rhombohedral PbBaF2I2 in R-3m, rhombohedral; SevenNet-0 (machine-learned potential); bulk modulus K: 24 GPa
monoclinic indium aluminum gallium sulfide InAlGa2S6 in Cm, monoclinic, under uniaxial strain of +0.75% in the [010] direction; PBEsol; strain energy: 0.352 meV atom⁻¹; axial stress under uniaxial loading (tensile positive): 0.814 GPa
orthorhombic AlB5P6 in Amm2, orthorhombic, under 2 GPa; GFN1-xTB (tight binding); D(E) averaged from about 0.4 eV below to about 0.4 eV above EF: 0.099 states/eV per atom
rhombohedral iron chromium sulfide FeCr3S8 in R-3, rhombohedral; MACE-MPA-0 (machine-learned potential); volume: 15.0 Å^3/atom